trigonal Zr2Ru (P-3m1)
functional: hybrid DFT (HSE06)
E_form: -0.36 eV/atom

trigonal TiPtZn (P-3m1)
functional: hybrid DFT (HSE06)
remark: doubtful: it includes the strain energy of another functional's geometry
E_form: -0.82 eV/atom